Calculated properties

[hybrid DFT (HSE06)] RuTiSrBaO₆ (F4̄3m) (remark: doubtful: the cell and its end members may not have kept one structure): Sr₂TiRuO₆–Ba₂TiRuO₆ mixing energy (Fm3̄m endmembers as reference) = 6.133 meV atom⁻¹